| crystal | symmetry | functional | result |
|---|---|---|---|
| NaTaKr₂Cl₆ | Fm-3m | r2SCAN+rVV10 | volume 28.1 A^3/atom |
| Zn₂PF | P2₁ | r2SCAN+rVV10 | net magnetic moment μ 0.00 μB/atom |